Computed values

| formula | case | method | remark | energy of the atom in the third layer between the dimer rows relative to the ninth layer [eV] |
|---|---|---|---|---|
| H-covered Si(001)-2×1, strained by +3.0% in its plane | neutral S atom on Si's site, 2.51 nm² cell | HSE06-D3(BJ)//r2SCAN+rVV10 | r2SCAN+rVV10 missed its lab check; includes a rearrangement of the surface; may include the trapping of the dopant's carrier | 0.08 |